Computed values

compound & symmetry & case & method & remark & result \\
\hline
amorphous oxide with a metal composition of In:Ga:Zn = 2:3:1 & - & O atom (bonded to 3 In and 1 Ga; 2.55 Å from the defect) at an O vacancy holding one H (charge +1; as H on metal; the missing O was bonded to 3 In and 1 Ga; nearest metals In at 2.3 Å, In at 2.4 Å, Ga at 2.4 Å, In at 2.5 Å and Ga at 2.8 Å) & LAK on r2SCAN geometries & such values missed their lab check; a learned potential made the glass & ¹⁷O quadrupole coupling constant (C_Q) 2.65 MHz \\
the transition state of the gas-phase ligand exchange Al(C2H5)(CH3)Cl + Zn(C2H5)2 → Al(C2H5)2Cl + Zn(C2H5)(CH3) & - & singlet path & ωB97X-D3(BJ) & - & imaginary frequency magnitude 50 cm⁻¹; Cl–Zn bond length (additional bond between the reactants) 2.40 angstrom; Cl-Zn Mayer bond order (extra bond between the reactants) 0.55; Σq_Hirshfeld (atoms of reactant 1) -0.11 e \\
an O vacancy in amorphous Ga-Zn oxide (Ga:Zn = 1:5) & - & 150-atom sample no. 7 & DD-PBE0 & a learned potential made the glass; not checked against measurements & energy separation E$_{C}$ − E$_{T}$ for the +2/0 transition between the lowest-energy sites of the two charge states 0.28 eV \\
gas-phase reaction RuCp2 + Si(NH2)(OSiH3)3 → Ru(NH2)Cp + Si(OSiH3)3(cyclo[CHCHCHCHCH]) & - & second reactant: a molecular model of an amino group on oxide; surface modeled: silicon oxynitride & ωB97X-D3(BJ) & another of the model's groups binds in the highest saddle, which may lie too low & relative entropy ΔS of the singlet TS in step 2 of 2 at 298 K and 1 bar (separated reactants as zero) -243.3 J/(mol K); ΔZPVE (TS minus isolated reactants, singlet PES, step 2 of 2) 10.3 kJ/mol \\
(2×2) phase of fcc-site O on Ir(111) at 1/4 ML coverage & - & surface Ir atom (bonded to H and 9 Ir, and to Al of the adsorbate; 1.2 Å below the adsorbate-free surface's top heavy atom; one of 2 alike) beside reacted AlH3(NMe3) (split into C3H11AlN (on Ir and O) and H (on Ir)), coverage = 0.98/nm2 & PBEsol ΔSCF on r2SCAN+rVV10 geometries & its lab check passed, but had no case like this; other products may be lower & Ir 4f7/2 binding energy (referenced to the Fermi level, calibrated to one measured line) 60.74 eV; XPS chemical shift of Ir 4f7/2 from the substrate component -0.07 eV \\
hydrogenated a-Si containing 10 atomic percent hydrogen (represented by H$_{12}$Si$_{108}$) & - & reaction Si-H + CH3OH → Si-OCH3 + H2 of one molecule with one Si-H bond, one bond chosen as typical (1.49 Å), attacked Si coordinated by 1 H and 3 Si, leaving H by 1 Si & rev-vdW-DF2 on r2SCAN+rVV10 geometries & the same calculation in r2SCAN+rVV10 missed its lab check on reaction energies; a learned potential made the glass; some cells of the glass have a lower form & E(reacted glass) + E(gas-phase by-product) − E(pristine glass) − E(gas-phase reactant) -0.14 eV \\
baddeleyite-type HfO$_{2}$ & - & lanthanum substitutional on hafnium adjacent to a tantalum substitutional on hafnium, charge -1, spin 1/2, about C1 symmetry, nucleus: Hf with 7 O at 2.06 to 2.26 Å, 3.41 Å from the atom with the most spin & PBEsol on HSE06 geometries & - & spin density integrated over the atom's Voronoi cell 0.021 electrons \\
vapor-phase ligand metathesis of SiF$_{2}$(CH$_{2}$CH$_{3}$)$_{2}$ with Zn(C$_{2}$H$_{5}$)$_{2}$ giving SiF(CH$_{2}$CH$_{3}$)$_{3}$ and Zn(C$_{2}$H$_{5}$)F & - & - & transition-state theory with Eckart tunneling on ωB97M-V//ωB97X-D3(BJ) & not checked against measurements & log10 rate constant (cm3 molecule-1 s-1, 100 °C, high-P limit) -31.7; log10 rate constant (cm3 molecule-1 s-1, 200 °C, high-P limit) -28.5; log10 rate constant (cm3 molecule-1 s-1, 300 °C, high-P limit) -26.4; log10 rate constant (cm3 molecule-1 s-1, 400 °C, high-P limit) -24.9 \\
Cu_Si at the Σ3 (111)[1-10] STGB in fluorite-structured NiSi$_{2}$ & - & replacing Si at the most open boundary site, coverage of one solute atom per 0.88 nm² & r2SCAN & not checked against measurements & E$_{seg}$ relative to a substitutional site in bulk NiSi$_{2}$ (negative if bound) 1.98 eV \\
amorphous In-Ga oxide (In:Ga = 2:1) & - & O atom (bonded to 2 In and 1 Ga; 3.80 Å from the defect) at interstitial H (charge -1; as a hydroxyl; nearest metals Ga at 2.5 Å, In at 2.6 Å, In at 2.7 Å, Ga at 2.8 Å and In at 3.5 Å) & r2SCAN & not checked against measurements; a learned potential made the glass; it may ionize in a larger cell; metals trap two of the electrons, and in HSE06 such forms are almost never as stable as charge +1; without the cell's charged background, about 0.2 eV higher per unit of positive charge; with the core hole its sign may differ & initial-state O 1s core-level shift (CLS) from the mean O binding energy in the defect-free film -0.10 eV; initial-state chemical shift of the O 1s XPS binding energy from the same atom's defect-free value 0.15 eV \\
OH/NH-terminated β-Si$_{3}$N$_{4}$(0001) (6.0 and 6.0 nm⁻², respectively) & - & one impact of a neutral 50 eV Ar atom, normal incidence, aimed 0.1 Å from the highest Si atom, on a line passing 0.96 Å from O 1.2 Å above the top and 1.84 Å from H 1.1 Å above the top, slab at 0 K & r2SCAN molecular dynamics & not checked against measurements; one trajectory, not a mean & number of slab bonds broken and not re-formed between the remaining atoms after relaxation 0.00; number of new bonds in the slab between the atoms that remain, after relaxing 0.00 \\
Rh & Fm-3m & (111) cleavage through a layer of interstitial H, 1 H per 2 primitive in-plane unit cells (planar density 8.0 × 10¹⁴ cm⁻²), electrically neutral cell, fracture plane between layers initially 2.19 Å apart & PBEsol on rescaled r2SCAN geometries & not checked against measurements & change in rigid work of separation per H atom relative to the pure crystal -0.68 eV; σ$_{max}$ of the rigid traction–separation curve (estimated at the r²SCAN peak position) 32.5 GPa; peak traction change Δσ$_{max}$/σ$_{max}$,0 relative to the pure crystal (estimated at the r²SCAN peak opening) -14.1 % \\
short-circuited capacitor of tetragonal P4mm PbZr$_{0.5}$Ti$_{0.5}$O$_{3}$(001) with TiC(001) electrodes & - & 16 cation planes thick, ending in (Zr,Ti)O2 below and PbO above, ordered alloy, rock-salt TiC strained to fit the film, abrupt single-domain model, polarized toward the top interface, at the interface that the polarization points toward & r2SCAN+rVV10 & not checked against measurements; the electrode is strained by up to 7.7% & areal density of contacts between lead in the film and titanium in the electrode 18.9 per nm²; minimum distance between Pb in the film and Ti in the electrode 2.82 angstrom; interatomic distance averaged over Pb(film)···Ti(electrode) contacts 3.20 angstrom \\
breaking of the Si-N bond by HF$_{2}$⁻(aq) in SiN_x modeled as the cluster Si(NH$_{2}$)$_{2}$(OH)-NHSiH$_{3}$ & - & 4 added explicit waters, c(etchant) = 1 mol/L, along the associative path & r2SCAN-D4/SMD//B3LYP-D4 & this method missed its lab check; in ωB97M-V/SMD it lies below a neighboring minimum, so is no barrier from that side & ΔG(TS3, H transfer) vs. separated reactants at 25 °C 14.2 kJ/mol; ΔG(TS4) vs. separated reactants (Si–N cleavage, 25 °C) 2.0 kJ/mol \\
zinc blende InP & F-43m & palladium substitutional on indium, total magnetization (μB): 2 for q = -1, 1 for q = -2 & r2SCAN + one-dimensional multiphonon theory with HSE06 coupling & the spin is unsure; one charge would lose its carrier to a band; other routes probably dominate; such values missed their lab check badly, and real capture can be far faster & direct NMP electron capture cross section, 300 K, charge state -1 2.4e-21 cm² \\
hydroxylated β-Ga2O3(010), with 5.8 terminal OH and 5.8 bridging OH per nm² & - & reaction O-GaCl2* + H2O → O-GaCl(OH)* + HCl (co-reactant's ligand exchange; following O-H* + GaCl3 → O-GaCl2* + HCl; the grafted Ga is bonded to one O and two OH of the surface), 1.37 nm² cell & transition-state theory on ωB97M-V//r2SCAN+rVV10 & r2SCAN+rVV10 missed its lab check on barriers; the barrier may be largely the molecule's release from another site; the saddle may be that of another motion & log10 of the rate constant in s⁻¹ from the adsorbed state at 400 °C 1.8 \\